First-principles data

r2SCAN predicts that Ru_Ta substitutional defect in amorphous Ta₂N (mean value over the sites sampled) (remark: not checked against measurements; a learned potential made the glass) has a substitution energy (against bulk Ru and bulk Ta) of 1.05 eV.

HSE06 gives an O vacancy near the interface of HfO₂/SiO₂ on Si(001) (2.7 Å into the amorphous SiO2 from interface 2, the first interface of SiO2 with HfO2, at a site bonded to 2 Si) (remark: one site in one model) a net spin moment (charge state 0) of 0.00 μB and a shortest distance across the vacancy, Si-Si (charge state 0) of 2.41 Å.

r2SCAN+rVV10 gives polar o-ZrO₂ with 6.25% of the cations replaced by Ti (film orientation (001), -2% biaxial strain, single quasi-random Zr₃₀Ti₂O₆₄ supercell, lowest unconstrained path located for switching 32 formula units) a volume per cation site (at the transition state) of 32.69 Å³ and a calculated band gap (at the transition state) of 3.48 eV.

r2SCAN predicts that the Ag interstitial (Agᵢ) in monoclinic HfO₂ in P2₁/c (μ_tot(q = 0) = 1 μB, μ_tot(q = -1) = 0 μB) (remark: one charge is never the lowest (negative U); the host also self-traps holes; such energies were too low in their lab check) has a vertical emission energy if radiative (hole capture at charge -1) of 2.43 eV.

HSE06 on r2SCAN geometries predicts that a Ga atom (bonded to 4 O; 3.56 Å from the defect) at interstitial H (charge -1; as H on metal; nearest metals Zn at 1.6 Å, In at 2.2 Å, Ga at 2.2 Å, Ga at 3.3 Å and Zn at 3.6 Å) in In-Ga-Zn oxide (amorphous, 1:2:1 metal atomic ratio) (remark: such values missed their lab check; a learned potential made the glass; usually not the lowest form at this charge; includes a lasting rearrangement of the glass) has a quadrupole coupling C_Q of ⁷¹Ga of -18.5 MHz.

HSE06 on r2SCAN geometries predicts that an O atom (bonded to 1 In, 1 Ga and 1 Zn; 1.96 Å from the defect) at an O vacancy holding two H (charge +2; as one H on metal and a hydroxyl; the missing O was bonded to 2 In, 1 Ga and 1 Zn; nearest metals Ga at 1.7 Å, Zn at 2.0 Å, In at 2.6 Å, In at 2.9 Å and Ga at 3.1 Å) in low-density non-crystalline InGaZnO₄ (mass density 5.53 g/cm³) (remark: such values missed their lab check; a learned potential made the glass) has a quadrupole coupling C_Q of ¹⁷O of -4.76 MHz.

TASK predicts that interstitial H atom in the vicinity of the a-Al₂O₃/a-SiO₂ interface (2.1 Å from interface 1 in a-Al₂O₃, bonded to 1 O for q = +1 and to 2 Al for q = -1) (remark: one site in one model; its depth differs with its charge; the same calculation in HSE06 missed its lab check) has a transition level above valence band of amorphous Al2O3 (+1/-1) of 2.66 eV.

RPBE predicts that the O interstitial (Oᵢ) in W in Im3̄m (remark: not checked against measurements) has a formation energy relative to that of O's most stable site of 0.00 eV.

rev-vdW-DF2 predicts that CH3C adsorbed on Si-terminated NbSi2(10-12) has a shortest bond from adsorbate C to surface Si of 1.84 Å, a shortest bond from adsorbate C to surface Nb of 2.32 Å, a C-C bond length within the adsorbate of 1.52 Å and a C-H bond length within the adsorbate of 1.10 Å.

r2SCAN on r2SCAN+rVV10 geometries gives a surface Ru atom (bonded to 6 Al and 4 Ru, and to N of the adsorbate; 0.1 Å above the adsorbate-free surface's top heavy atom) beside intact adsorbed pyridine on RuAl(110) (clean surface) (1.00 nm⁻² coverage) a Bader charge of Ru (ground state) of -1.32 e and a Bader charge of Ru (with the core hole, counting its charge) of -1.22 e.

r2SCAN+rVV10 gives the reaction H* + H* → H2(g) (recombinative desorption) at two neighbouring top atoms (Si-H and Ge-H) on H-passivated Si(111) (1.15 nm² surface cell) (remark: not checked against measurements) a reaction energy (to the separated products) of 2.04 eV, a reaction energy (to the adsorbed products, before desorption) of 2.01 eV and a desorption energy of the gaseous product of 0.04 eV.

r2SCAN gives an O atom (of a hydroxyl; neighbours Ga at 1.97 Å (which has 4 O), Zn at 2.00 Å (4 O), Zn at 2.08 Å (4 O); H at 1.013 Å; 1.01 Å from the defect) at interstitial H (charge +1; as a hydroxyl; nearest metals Ga at 2.5 Å, Zn at 2.6 Å, Zn at 2.6 Å, Zn at 2.7 Å and Zn at 2.7 Å) in In-Ga-Zn oxide (amorphous, 1:3:2 metal atomic ratio) (remark: not checked against measurements; a learned potential made the glass; without the cell's charged background, about 0.2 eV higher per unit of positive charge; with the core hole its sign may differ) an initial-state O 1s binding-energy shift (relative to its element's mean in the defect-free film) of 1.22 eV and an initial-state O 1s binding-energy shift (relative to the same atom without the defect) of 1.72 eV.